Formula & Space group & System & Theory & Remark & Result \\
\hline
tetragonal GaAl4As5 & #119 & uniaxial strain ∥ [110]: +1% & GGA-PBEsol & - & orientationally averaged effective hole mass (harmonic average) 0.211 mₑ; elastic strain energy 0.510 meV per atom; uniaxial stress (+ tensile, − compressive) 0.744 GPa \\
monoclinic In2Al3AsSb4 & #8 & - & GGA-PBEsol & - & orientationally averaged effective hole mass (harmonic average) 0.109 mₑ \\
tetragonal SiGeS4 & #82 & -3% biaxial strain in (100), no Poisson relaxation & GGA-PBEsol & doubtful: two programs disagree under PBEsol & orientationally averaged effective hole mass (harmonic average) 0.947 mₑ \\
triclinic C6H8B2O4 & #2 & - & r2SCAN+D3(BJ) & doubtful & orientationally averaged effective hole mass (harmonic average) 1.518 mₑ \\
triclinic C16H11N3 & #2 & - & HLE16 & doubtful & orientationally averaged effective hole mass (harmonic average) 4.660 mₑ \\
dreyerite (bismuth vanadium tetraoxide) & - & +2.4% (001) biaxial strain & r²SCAN & - & orientationally averaged effective hole mass (harmonic average) 0.857 mₑ; elastic strain energy 8.611 meV per atom; mean in-plane stress σ∥ (positive = tensile) 4.034 GPa \\
K4AuI2Cl & Imma & - & GGA-PBEsol & - & orientationally averaged effective hole mass (harmonic average) 1.881 mₑ; energy relative to the ordered P-1 structure -6.674 meV per atom \\
BaCaHgP2 & Cmc21 & - & r²SCAN & - & orientationally averaged effective hole mass (harmonic average) 0.275 mₑ \\